First-principles data

DFT-LDA predicts that ordered Zr0.2Ti0.8N (space group No. 166) (under biaxial strain of -0.8% in the (0001) plane) has a (0001) out-of-plane strain of 0.642 %.

GGA-PBEsol gives AlAs2In2Sb (space group No. 156) (under biaxial strain of -2.4% in the (0001) plane) a (0001) out-of-plane strain of 1.490 %.

PBE+D3(BJ) predicts that Pt3SSe5 (space group No. 156) (under biaxial strain of -1% in the (0001) plane) has a (0001) out-of-plane strain of 1.518 %.

GGA-PBEsol predicts that C8NbSi7 (space group No. 156) (under biaxial strain of -1.5% in the (0001) plane) has a (0001) out-of-plane strain of 0.421 %.

r2SCAN meta-GGA gives Cd2SSe (space group P-6m2) (+2.4% biaxial strain in the (0001) plane) a (0001) out-of-plane strain of -1.821 %.

GGA-PBEsol gives ordered Ga0.5Al0.5As0.25Sb0.75 (space group No. 160) (under biaxial strain of -1.5% in the (0001) plane) a (0001) out-of-plane strain of 0.822 %.

GGA-PBEsol gives SnGe (space group R3m) (+1% biaxial strain in the (0001) plane) a (0001) out-of-plane strain of -0.577 %.

r2SCAN meta-GGA gives Cd4SSe2Te (space group P3m1) (+1% biaxial strain in the (0001) plane) a (0001) out-of-plane strain of -0.889 %.

GGA-PBE gives Fe4O9Ta2 (space group No. 165) (under biaxial strain of -1.5% in the (0001) plane) a (0001) out-of-plane strain of 1.554 %.

r2SCAN meta-GGA gives Co7Ge3Si3Ti4 (space group No. 160) (under biaxial strain of -1% in the (0001) plane) a (0001) out-of-plane strain of 0.582 %.

GGA-PBEsol gives C6NbSi5 (space group No. 156) (under biaxial strain of +0.8% in the (0001) plane) a (0001) out-of-plane strain of -0.269 %.

GGA-PBE gives Mg6S3SeTe2 (space group No. 157) (under biaxial strain of -0.5% in the (0001) plane) a (0001) out-of-plane strain of 0.444 %.